DFT results

r²SCAN+rVV10 predicts that Lu2I3Cl3 [R32] has a cell volume per atom of 45.5 Å³/atom.
r²SCAN gives LaBiIrO6 [P21] a cell volume per atom of 14.6 Å³/atom.
r²SCAN gives Sc2Ir4PtAlB2 [P4/mbm] a cell volume per atom of 13.4 Å³/atom.
HSE06 gives Al3BC2 [P-3m1] a cell volume per atom of 11.6 Å³/atom.
PBE gives YMg2Ni [Cmcm] a cell volume per atom of 20.9 Å³/atom.
r²SCAN gives TiNbBe3Al [P63mc] a cell volume per atom of 12.4 Å³/atom.
r²SCAN+rVV10 predicts that BaCdAl [Pnma] has a cell volume per atom of 28.8 Å³/atom.
r²SCAN+D4 predicts that PHCl8 [Cm] has a cell volume per atom of 27.4 Å³/atom.